When GaSb at +1.5% strain is calculated with DFT-PBEsol, the formation enthalpy from the binaries is 0.0 meV per atom.
When the InAs model is calculated with DFT-PBEsol, the formation enthalpy from the binaries is 0.0 meV per atom.
We ran DFT-PBEsol on Ga2PSb (strain: −2%) and found that its formation enthalpy from the binaries is 72.2 meV per atom.
We ran DFT-PBEsol on Ga3InSb4 (strain: +1.4%) and found that its formation enthalpy from the binaries is 13.3 meV per atom.